DFT results

## TiPtCuAl3 (Amm2, #38), (010) surface, film 7.4 angstroms in thickness
PBE results
density of states within about 0.2 eV of the Fermi level: 0.624 states/eV per atom